Within r2SCAN, Mg8Ir4B (Fd-3m) is found to have an unscreened intraband plasma energy of 3.08 eV, a lowest plasmon energy ħω_pl of 14.88 eV, a plasmonic FOM (−Re ε/Im ε) at 633 nm of 0.07, a total solar absorptance of an opaque surface of 40 %, a visible light transmittance of a 10 nm film of 21 % and an avg. Im ε_inter for λ from 800 to 2500 nm of 34.
Within r2SCAN, HfTi2P (Cmcm, No. 63) is found to have an unscreened intraband plasma energy of 2.86 eV, a lowest unscreened intraband plasma energy over electric-field directions of 2.26 eV, a lowest plasmon energy ħω_pl of 19.33 eV, a total solar absorptance of an opaque surface of 46 %, a visible light transmittance of a 10 nm film of 27 % and a width of the energy range where the principal components of Re ε differ in sign of 0.00 eV.
Hf2PdP2 (P63/mmc, No. 194) was studied in r2SCAN, where its unscreened intraband plasma energy equals 2.79 eV, its lowest unscreened intraband plasma energy over electric-field directions equals 2.68 eV, its lowest plasmon energy ħω_pl equals 19.29 eV, its total solar absorptance of an opaque surface equals 46 %, its visible light transmittance of a 10 nm film equals 24 % and its width of the energy range where the principal components of Re ε differ in sign equals 0.00 eV.
BaCu2As2 (P4/mmm, No. 123) was studied in r2SCAN, where its unscreened intraband plasma energy equals 4.53 eV, its lowest unscreened intraband plasma energy over electric-field directions equals 4.11 eV, its lowest plasmon energy ħω_pl equals 12.71 eV, its total solar absorptance of an opaque surface equals 52 %, its visible light transmittance of a 10 nm film equals 46 % and its width of the energy range where the principal components of Re ε differ in sign equals 0.00 eV.
Within r2SCAN, Mg4GaGe3 (Pmm2, No. 25) is found to have an unscreened intraband plasma energy of 4.52 eV, a lowest unscreened intraband plasma energy over electric-field directions of 3.98 eV, a lowest plasmon energy ħω_pl of 14.48 eV, a total solar absorptance of an opaque surface of 46 %, a visible light transmittance of a 10 nm film of 20 % and a width of the energy range where the principal components of Re ε differ in sign of 0.00 eV.
Mo3Se4 (R-3) was studied in r2SCAN, where its unscreened intraband plasma energy equals 0.96 eV, its lowest unscreened intraband plasma energy over electric-field directions equals 0.67 eV, its lowest plasmon energy ħω_pl equals 22.34 eV, its total solar absorptance of an opaque surface equals 63 %, its visible light transmittance of a 10 nm film equals 35 % and its width of the energy range where the principal components of Re ε differ in sign equals 0.00 eV.
La2Cu2Ge3 (Cmcm, No. 63) was studied in r2SCAN, where its unscreened intraband plasma energy equals 2.37 eV, its lowest unscreened intraband plasma energy over electric-field directions equals 1.45 eV, its lowest plasmon energy ħω_pl equals 14.37 eV, its total solar absorptance of an opaque surface equals 49 %, its visible light transmittance of a 10 nm film equals 21 % and its width of the energy range where the principal components of Re ε differ in sign equals 0.00 eV.
LaPd2Au4 (I4/mmm) was studied in r2SCAN, where its unscreened intraband plasma energy equals 4.35 eV, its lowest unscreened intraband plasma energy over electric-field directions equals 2.95 eV, its lowest plasmon energy ħω_pl equals 21.87 eV, its plasmonic FOM (−Re ε/Im ε) at 633 nm equals 0.30, its total solar absorptance of an opaque surface equals 41 % and its visible light transmittance of a 10 nm film equals 31 %.
Within r2SCAN+rVV10, Ni2Te3 (R-3m) is found to have an unscreened intraband plasma energy of 4.03 eV, a lowest unscreened intraband plasma energy over electric-field directions of 2.88 eV, a lowest plasmon energy ħω_pl of 18.19 eV, a plasmonic FOM (−Re ε/Im ε) at 633 nm of 0.62, a total solar absorptance of an opaque surface of 34 % and a visible light transmittance of a 10 nm film of 28 %.
Within r2SCAN, SrIrPd2Ga4 (R-3m, No. 166) is found to have an unscreened intraband plasma energy of 4.63 eV, a lowest unscreened intraband plasma energy over electric-field directions of 2.72 eV, a lowest plasmon energy ħω_pl of 13.77 eV, a plasmonic FOM (−Re ε/Im ε) at 633 nm of 0.08, a total solar absorptance of an opaque surface of 46 % and a visible light transmittance of a 10 nm film of 33 %.
Within r2SCAN, AlB (R3m, No. 160) is found to have an unscreened intraband plasma energy of 8.45 eV, a lowest unscreened intraband plasma energy over electric-field directions of 7.99 eV, a plasmonic FOM (−Re ε/Im ε) at 633 nm of 1.1, a total solar absorptance of an opaque surface of 21 %, a visible light transmittance of a 10 nm film of 15 % and a width of the energy range where the principal components of Re ε differ in sign of 0.03 eV.
Sc2Cu3Zn (P63/mmc) was studied in r2SCAN, where its unscreened intraband plasma energy equals 4.15 eV, its lowest unscreened intraband plasma energy over electric-field directions equals 4.08 eV, its lowest plasmon energy ħω_pl equals 12.79 eV, its plasmonic FOM (−Re ε/Im ε) at 633 nm equals 0.31, its total solar absorptance of an opaque surface equals 36 % and its visible light transmittance of a 10 nm film equals 30 %.
LaRh2Sb (Pnma, No. 62) was studied in r2SCAN, where its unscreened intraband plasma energy equals 2.64 eV, its lowest unscreened intraband plasma energy over electric-field directions equals 1.78 eV, its lowest plasmon energy ħω_pl equals 12.49 eV, its total solar absorptance of an opaque surface equals 47 %, its visible light transmittance of a 10 nm film equals 25 % and its width of the energy range where the principal components of Re ε differ in sign equals 0.00 eV.
SrRh2Zn2 (I4/mmm, No. 139) was studied in r2SCAN, where its unscreened intraband plasma energy equals 3.89 eV, its lowest unscreened intraband plasma energy over electric-field directions equals 3.32 eV, its lowest plasmon energy ħω_pl equals 11.27 eV, its plasmonic FOM (−Re ε/Im ε) at 633 nm equals 0.47, its total solar absorptance of an opaque surface equals 39 % and its visible light transmittance of a 10 nm film equals 37 %.
Within r2SCAN, TaW4Mo3 (Pmmm, No. 47) is found to have an unscreened intraband plasma energy of 6.97 eV, a lowest plasmon energy ħω_pl of 15.48 eV, a plasmonic FOM (−Re ε/Im ε) at 633 nm of 0.01, a total solar absorptance of an opaque surface of 36 %, a visible light transmittance of a 10 nm film of 17 % and a width of the energy range where the principal components of Re ε differ in sign of 0.00 eV.
Within r2SCAN, MgPd8P2 (C2/m, No. 12) is found to have an unscreened intraband plasma energy of 4.02 eV, a lowest unscreened intraband plasma energy over electric-field directions of 3.62 eV, a lowest plasmon energy ħω_pl of 15.46 eV, a plasmonic FOM (−Re ε/Im ε) at 633 nm of 0.24, a total solar absorptance of an opaque surface of 39 % and a visible light transmittance of a 10 nm film of 28 %.
TiW3 (Immm) was studied in r2SCAN, where its unscreened intraband plasma energy equals 5.76 eV, its lowest unscreened intraband plasma energy over electric-field directions equals 4.89 eV, its lowest plasmon energy ħω_pl equals 15.50 eV, its plasmonic FOM (−Re ε/Im ε) at 633 nm equals 0.08, its total solar absorptance of an opaque surface equals 37 % and its visible light transmittance of a 10 nm film equals 18 %.
Ba2HfIrO6 (Fm-3m, No. 225) was studied in r2SCAN, where its unscreened intraband plasma energy equals 1.95 eV, its lowest plasmon energy ħω_pl equals 0.93 eV, its width of the transparent window on the high-energy side of the plasmon equals 1.67 eV, its total solar absorptance of an opaque surface equals 81 %, its visible light transmittance of a 10 nm film equals 92 % and its avg. Im ε_inter for λ from 800 to 2500 nm equals 0.15.
Within r2SCAN, Na3PtH4 (Cmcm, No. 63) is found to have an unscreened intraband plasma energy of 3.11 eV, a lowest unscreened intraband plasma energy over electric-field directions of 1.39 eV, a lowest plasmon energy ħω_pl of 3.25 eV, a width of the transparent window on the high-energy side of the plasmon of 2.84 eV, a plasmonic FOM (−Re ε/Im ε) at 633 nm of 0.15 and a total solar absorptance of an opaque surface of 61 %.
Within r2SCAN, Y3Ni4Si4 (Immm) is found to have an unscreened intraband plasma energy of 4.00 eV, a lowest unscreened intraband plasma energy over electric-field directions of 3.40 eV, a lowest plasmon energy ħω_pl of 16.08 eV, a plasmonic FOM (−Re ε/Im ε) at 633 nm of 0.21, a total solar absorptance of an opaque surface of 43 % and a visible light transmittance of a 10 nm film of 41 %.
Sc3ZrZn4 (P4/mmm) was studied in r2SCAN, where its unscreened intraband plasma energy equals 3.47 eV, its lowest unscreened intraband plasma energy over electric-field directions equals 2.75 eV, its lowest plasmon energy ħω_pl equals 13.80 eV, its total solar absorptance of an opaque surface equals 48 %, its visible light transmittance of a 10 nm film equals 25 % and its width of the energy range where the principal components of Re ε differ in sign equals 0.00 eV.
Sc2IrGa (P4/mmm, No. 123) was studied in r2SCAN, where its unscreened intraband plasma energy equals 3.85 eV, its lowest unscreened intraband plasma energy over electric-field directions equals 3.22 eV, its lowest plasmon energy ħω_pl equals 14.49 eV, its plasmonic FOM (−Re ε/Im ε) at 633 nm equals 0.01, its total solar absorptance of an opaque surface equals 44 % and its visible light transmittance of a 10 nm film equals 27 %.
Within r2SCAN, NbMoC (Fdd2, No. 43) is found to have an unscreened intraband plasma energy of 4.11 eV, a lowest unscreened intraband plasma energy over electric-field directions of 3.47 eV, a lowest plasmon energy ħω_pl of 23.22 eV, a total solar absorptance of an opaque surface of 41 %, a visible light transmittance of a 10 nm film of 19 % and a width of the energy range where the principal components of Re ε differ in sign of 0.00 eV.
Ag3Au2Zn9 (C2/m, No. 12) was studied in r2SCAN, where its unscreened intraband plasma energy equals 6.42 eV, its lowest unscreened intraband plasma energy over electric-field directions equals 5.53 eV, its lowest plasmon energy ħω_pl equals 11.29 eV, its plasmonic FOM (−Re ε/Im ε) at 633 nm equals 0.83, its total solar absorptance of an opaque surface equals 24 % and its visible light transmittance of a 10 nm film equals 19 %.